First-principles data

formula, symmetry, system, functional, remark, substitution energy [eV]
cassiterite (stannic oxide), -, "bromine-for-oxygen substitution, 1 out of 16", DFT-PBEsol, -, 4.43
manganese silicide Mn3Si4, I4/mmm, "indium-for-silicon substitution (next to 8 Mn and 6 Si), 1 out of 20", DFT-PBEsol, -, 2.47
beta-gallium(II) sulfide, P63/mmc, "silicon-for-sulfur substitution, 1 out of 16", DFT (LDA), doubtful: it includes the strain energy of another functional's geometry, 3.58
kagome metal potassium vanadium antimonide, -, "bismuth-for-antimony substitution (6-fold site), 1 out of 15", r2SCAN+rVV10, doubtful: it includes the strain energy of another functional's geometry, 0.71